First-principles data

Crystal	Space group	Functional	Magnetic moment [μB/atom]
BiCoRh2O5	Cmcm	r2SCAN+U	0.22
Li5Lu3HfPt12Be51	Pmm2, orthorhombic	r²SCAN	0.00
Y4In2O9	Cmc21, orthorhombic	HSE	0.00
(ClF2)(PF6)	P-1, triclinic	r2SCAN+rVV10	0.00
molybdic anhydride	Pmc21, orthorhombic	r²SCAN	0.00
Pd3S2	R32	r²SCAN	0.00
Ba2Au2Sn15	C2/m, monoclinic	r²SCAN	0.00
Cs4MgBi2	P21/c, monoclinic	r²SCAN	0.00
LuGa3	Pm-3m	GGA-PBEsol	0.00
Cu3TaTe4	I-4c2	r²SCAN	0.00
Cr3GeB4	P-6m2	r²SCAN	0.00
bismuth zinc titanate	Pc, monoclinic	r²SCAN	0.00